{"compound": "gallium(III) antimonide", "space_group": "F-43m, No. 216", "system": "under (001)[110] shear, all other stress components relaxed", "method": "DFT-PBEsol", "τ_true at shear strain γ = 21% [GPa]": 6.26, "τ_true at shear strain γ = 24.5% [GPa]": 6.56, "τ_true at shear strain γ = 28% [GPa]": 6.35}
{"compound": "bare β-Ga2O3 (010) surface", "system": "surface Ga atom (bonded to 5 O, and to O of the adsorbate; 1.6 Å below the adsorbate-free surface's top heavy atom) beside intact adsorbed acetic acid, adsorbate coverage of 0.73 per nm²", "method": "HSE06 ΔSCF on r2SCAN+rVV10 geometries", "remark": "its lab check passed, but had no case like this; the surface is metastable, as it has a lower form; at best metastable, as a reacted form is lower; a bond of the surface opens", "Ga 2p3/2 binding energy shift relative to the substrate peak [eV]": 0.05}
{"compound": "gas-phase protolysis MoO2(acac)2 + N2H4 → MoO2(NH2NH)(acac) + Hacac", "system": "Hacac: acetylacetone (enol), acac: acetylacetonate", "method": "ωB97M-V//ωB97X-D3(BJ)", "remark": "this method missed its lab check on transition metals' reaction enthalpies", "ΔrH(298 K) [kJ/mol]": 48.1, "reaction free energy ΔG at 100 °C and 1 bar [kJ/mol]": 38.9, "reaction free energy ΔG at 200 °C and 1 bar [kJ/mol]": 35.9, "reaction free energy ΔG at 300 °C and 1 bar [kJ/mol]": 32.8, "reaction free energy ΔG at 400 °C and 1 bar [kJ/mol]": 29.6}
{"compound": "the aqueous cleavage of the Si-O bond of Si(OSiH3)F2-OSiH3 (a cluster model of SiO2) by water", "system": "1 further explicit water, in pure water, associative path", "method": "PBE0-D3(BJ)/SMD//B3LYP-D4", "remark": "this method missed its lab check", "Gibbs energy of activation at 25 °C taken as the largest increase from the reactants or any preceding minimum [kJ/mol]": 70.8, "log₁₀(k_TST/s⁻¹) per bond (pure H₂O, 25 °C)": 0.4}
{"compound": "gas-phase protolysis WHCp2I + HI → WCp2I2 + H2", "method": "ωB97X-D3(BJ)", "activation entropy ΔS‡ at 298 K and 1 bar for the singlet pathway from isolated reactants [J/(mol K)]": -135.4, "ZPE contribution to ΔH‡ relative to the separated reactants on the singlet surface [kJ/mol]": 2.1}
{"compound": "tantalum disilicide", "space_group": "P6222, No. 180", "system": "Ir on the Si site (Ir_Si), rich limits from the elemental reference phases or the onset of spontaneous vacancy formation, neglecting secondary compound phases", "method": "PBEsol on r2SCAN geometries", "remark": "not checked against measurements", "defect formation energy of dissolved Ir, Ta-rich chemical potentials, bulk Ir reference [eV]": 0.22, "defect formation energy of dissolved Ir, Si-rich chemical potentials, bulk Ir reference [eV]": 1.10}
{"compound": "reaction of 1,3-cyclohexadiene (chd*) to cyclo[CH2CHCHCHCHCH]* + H* on PF3-covered Rh(111) with 3.0 PF3 per nm²", "system": "1.01 nm² cell, chd: 1,3-cyclohexadiene", "method": "rev-vdW-DF2", "remark": "this method missed its lab check on clean surfaces' barriers; any barrier to entering the layer is left out; the saddle is mainly another motion than the bond's breaking", "apparent activation barrier, referenced to the gas-phase reactant [eV]": -1.95}
{"compound": "RuCl2(CO)3* → RuCl2(CO)2* + CO* on CH3-precovered Ru(0001) (3.9 CH3/nm²)", "system": "lateral cell area: 1.02 nm²", "method": "optB88-vdW//rev-vdW-DF2", "remark": "the same calculation in rev-vdW-DF2 missed its lab check on clean surfaces' barriers; it may split as it lands", "Ea from the adsorbed reactant [eV]": 0.31}
{"compound": "SiF3CH3* → SiF2CH3* + F* on the Mo/Si-terminated (110) surface of tetragonal MoSi2", "method": "rev-vdW-DF2", "remark": "DFT didn't follow the whole path", "Si–F distance in the transition state, breaking bond [Å]": 1.70, "ν_imag of the transition state (magnitude, slab frozen) [cm⁻¹]": 99, "net charge on the adsorbate at the saddle point (Bader partitioning) [e]": -0.33, "change in forward activation energy on including zero-point energy [eV]": -0.04}
{"compound": "Si(001) surface covered with Si4O5N2", "system": "Si dangling bond (backed by three Si, a centre of the Pb family) with added O near the interface, z = 0.9 Å into Si, with z = 0 at interface 1", "method": "DFT-HSE06", "remark": "one site in one model; the passivant also bonds to other atoms; its rebonding leaves an atom further out short of a bond", "net spin magnetic moment in charge state 0 [Bohr magnetons]": 1, "shortest interatomic distance from the O atom to a bonded neighbour, Si, charge state 0 [Å]": 1.618, "IAO charge of the O atom, charge state 0 [e]": -0.93, "max. Hirshfeld spin per atom (Si, q = 0) [Bohr magnetons]": 0.52}
{"compound": "wurtzite zinc monoxide", "system": "pair made of N on the O site and S on the O site (N_O–S_O), ground-state structure at each charge state q", "method": "DD-r2SCAN", "remark": "not checked against measurements", "relaxation volume of the defect with charge +1, electron chemical potential at the VBM [Å^3]": 14.6, "relaxation volume ΔV_rel of the +1 charge state, Fermi energy at the conduction band edge [Å^3]": 17.1, "dE_f/dε_∥ ((001) biaxial strain, tension positive, charge state +1, EF = E_VBM) [meV/%]": -65, "minimum ∂E_form/∂ε over orientations, uniaxial tension along [100] with lateral relaxation, charge state +1, Fermi level at Ev [meV/%]": -84, "upper limit over orientations of the formation energy vs. tensile strain slope, uniaxial stress along [100], charge +1, Fermi energy at the valence band edge [meV/%]": 75}
{"compound": "acid hydrolysis of the Ge-O bond in GeH3-OH by aqueous H3O⁺", "system": "3 additional explicit H₂O, etchant at 1 mol L⁻¹, associative reaction path", "method": "r2SCAN-D4/SMD//B3LYP-D4", "remark": "this method missed its lab check", "Gibbs energy of activation at 25 °C taken as the largest increase from the reactants or any preceding minimum [kJ/mol]": 29.4, "base-10 logarithm of the per-bond Eyring rate in s⁻¹ at 25 °C and an etchant concentration of 1 mol L⁻¹": 7.6}